1. ordered Hg0.25Zn0.75S in P-4m2: rSCAN cell volume per atom 21.0 A^3/atom
2. RuCuTi2 in Fm-3m: optB88-vdW cell volume per atom 14.6 A^3/atom
3. Cd3Zn2Se2Te3 in Imm2: PET-OMat-S (machine-learned potential) cell volume per atom 30.9 A^3/atom
4. MgTa3B8 in P6/mmm: GGA-PBEsol cell volume per atom 9.2 A^3/atom
5. Ba2MgCa intermetallic in Imm2: HSE cell volume per atom 44.5 A^3/atom
6. TiPt2Se6 (titanium platinum selenide) in P-3m1, at 8 GPa: r2SCAN+D3(BJ) cell volume per atom 18.9 A^3/atom
7. Sr2IrH5 (strontium iridium hydride) in I4mm: HSE cell volume per atom 13.9 A^3/atom
8. CoNiTe2O2 in P4mm, +1.2% biaxial strain in the (001) plane: GGA-PBEsol cell volume per atom 17.5 A^3/atom
9. La2S2Te in Immm: optB88-vdW cell volume per atom 36.2 A^3/atom
10. CdIn2GeSb4 in I-42m: GGA-PBEsol cell volume per atom 32.8 A^3/atom
11. B20 PdAl, +2% biaxial strain in the (001) plane: optB88-vdW cell volume per atom 15.2 A^3/atom
12. K2MgBrClI2 in Immm: r²SCAN cell volume per atom 33.9 A^3/atom